Calculated properties

Calculations on Cd$_{2}$P$_{4}$SiSn (#82) with HSE06 yield a ΔH$_{f}$ of -0.2 eV atom⁻¹.
Calculations on Al$_{2}$Ni$_{5}$Pt (#139) with r2SCAN yield a ΔH$_{f}$ of -0.5 eV atom⁻¹.
With PBEsol+D3(BJ), we obtain for As$_{3}$Mg$_{2}$PSn$_{2}$ (#6) (remark: doubtful: it includes the strain energy of another functional's geometry) a ΔH$_{f}$ of -0.2 eV atom⁻¹.
With PBEsol, we obtain for Au$_{5}$Ir (#12) a ΔH$_{f}$ of 0.2 eV atom⁻¹.
With r2SCAN+SOC, we obtain for K2MgBr2Cl2 (I4/mmm) a ΔH$_{f}$ of -2.1 eV atom⁻¹.
Calculations on F$_{2}$O$_{6}$P$_{2}$Si (#147) with rev-vdW-DF2 yield a ΔH$_{f}$ of -2.5 eV atom⁻¹.
Calculations on Ca$_{2}$CsP$_{2}$Rb (#99) with PBEsol yield a ΔH$_{f}$ of -0.8 eV atom⁻¹.
With MACE-MPA-0 (machine-learned potential), we obtain for Ga$_{2}$GeRu$_{2}$ (#164) a ΔH$_{f}$ of -0.2 eV atom⁻¹.
With PBEsol, we obtain for STaTe (#216) a ΔH$_{f}$ of -0.7 eV atom⁻¹.
Calculations on MgO$_{5}$Te$_{2}$ (#15) with MS1 yield a ΔH$_{f}$ of -1.6 eV atom⁻¹.
With r2SCAN+D3(BJ), we obtain for silica (#141) (remark: doubtful: it includes the strain energy of another functional's geometry) a ΔH$_{f}$ of -2.8 eV atom⁻¹. Measurements on SiO2 (crII) find a formation enthalpy of -910.7 kJ/mol (298.15 K, crystalline, low-temperature phase).
With mBEEF, we obtain for Bi$_{2}$Cd$_{4}$O (#139) a ΔH$_{f}$ of -0.2 eV atom⁻¹.
Calculations on BaCeFe$_{2}$O$_{6}$ (#123) with r2SCAN (remark: doubtful) yield a ΔH$_{f}$ of -2.5 eV atom⁻¹.
With MS-B86bl, we obtain for PdPt$_{6}$Ti (#12) (remark: doubtful: it includes the strain energy of another functional's geometry) a ΔH$_{f}$ of -0.5 eV atom⁻¹.
Calculations on CoNiPtRh (#47) with PBEsol yield a ΔH$_{f}$ of 0.0 eV atom⁻¹.
Calculations on AsCa$_{4}$Cs$_{4}$PSb$_{2}$ (#39) with r2SCAN yield a ΔH$_{f}$ of -1.0 eV atom⁻¹.
With PET-OMat-S (machine-learned potential), we obtain for AlGe$_{4}$La$_{2}$Li$_{3}$ (#115) a ΔH$_{f}$ of -0.6 eV atom⁻¹.
With r2SCAN+rVV10, we obtain for C$_{4}$H$_{4}$GaI$_{3}$N$_{2}$ (#2) a ΔH$_{f}$ of -0.3 eV atom⁻¹.
Calculations on Cd$_{3}$Si$_{2}$Y$_{2}$ (#12) with PBEsol yield a ΔH$_{f}$ of -0.5 eV atom⁻¹.
With MACE-MPA-0 (machine-learned potential), we obtain for Ag$_{6}$Cu$_{2}$In (#71) a ΔH$_{f}$ of 0.0 eV atom⁻¹.
Calculations on Al$_{3}$CrSi$_{2}$Zr$_{3}$ (#189) with SevenNet-l3i5 (machine-learned potential) yield a ΔH$_{f}$ of -0.6 eV atom⁻¹.
With PET-OMat-S (machine-learned potential), we obtain for AlNi$_{6}$Ti (#25) a ΔH$_{f}$ of -0.4 eV atom⁻¹.
With PBEsol, we obtain for ZnAl2O4 (P-42m) a ΔH$_{f}$ of -2.5 eV atom⁻¹. Experiment gives ZnAl2O4 (gahnite, Fd-3m) a formation enthalpy of -493.6 kcal/mol (298 K).
With r2SCAN, we obtain for Hg$_{2}$Mg$_{3}$Se$_{6}$Sn (#5) a ΔH$_{f}$ of -0.8 eV atom⁻¹.
Calculations on AgPo$_{2}$Y (#227) with LDA (remark: doubtful: it includes the strain energy of another functional's geometry) yield a ΔH$_{f}$ of -0.5 eV atom⁻¹.
Calculations on cadmium cyanamide (#166) with LDA (remark: doubtful: it includes the strain energy of another functional's geometry) yield a ΔH$_{f}$ of -0.2 eV atom⁻¹.
With PBEsol, we obtain for AsO$_{6}$Ru$_{2}$Sc (#12) a ΔH$_{f}$ of -1.1 eV atom⁻¹.
With HSE06, we obtain for P$_{4}$Sc$_{5}$Se (#166) a ΔH$_{f}$ of -1.8 eV atom⁻¹.
Calculations on NbTa$_{2}$W$_{5}$ (#65) with optB88-vdW (remark: doubtful: it includes the strain energy of another functional's geometry) yield a ΔH$_{f}$ of -0.1 eV atom⁻¹.
With optPBE-vdW, we obtain for RuCo2AlC (P4/mmm) a ΔH$_{f}$ of -0.2 eV atom⁻¹.
With LDA, we obtain for MoSe$_{6}$VW (#156) (remark: doubtful) a ΔH$_{f}$ of -0.7 eV atom⁻¹.
Calculations on Cu$_{4}$Ni$_{5}$SbSn$_{2}$ (#156) with PBEsol yield a ΔH$_{f}$ of 0.0 eV atom⁻¹.